First-principles data

the third intermediate in the aqueous cleavage of the Si-O bond of Si(NH2)3-OSiH3 (a cluster model of silicon oxynitride) by H2PO4⁻, 3 further explicit waters, etchant at 1 mol/L, associative path; at this point: adduct / B3LYP-D4/C-PCM / d(Si–O) for the bond to the leaving group 1.633 Å
second transition state in the aqueous cleavage of the Si-O bond of Si(OH)3-OSi(NH2)3 (a cluster model of silicon oxynitride) by F⁻, 3 further explicit waters, etchant at 1 mol/L, associative path; at this point: Si-O breaks / B3LYP-D4/C-PCM / d(Si–O) for the bond to the leaving group 2.292 Å / magnitude of the unstable-mode frequency 169 cm⁻¹
the fifth transition state in the aqueous cleavage of the Si-O bond of Si(OSiH3)F2-OSiH3 (a cluster model of SiO2) by F⁻, 6 further explicit waters, etchant at 1 mol/L, associative path; at this point: Si-O breaks / B3LYP-D4/C-PCM / d(Si–O) for the bond to the leaving group 2.475 Å / magnitude of the unstable-mode frequency 64 cm⁻¹
first transition state in the aqueous cleavage of the Si-O bond of SiF3-OSn(OH)3 (a cluster model of a silicate of Sn) by OH⁻, 3 further explicit waters, etchant at 1 mol/L, associative path; at this point: Si-O forms and H transfer / B3LYP-D4/C-PCM / d(Si–O) for the bond to the leaving group 1.602 Å / magnitude of the unstable-mode frequency 272 cm⁻¹ / d(Si–O) of the forming bond 1.925 Å / bond angle between the attacking and departing groups 90 deg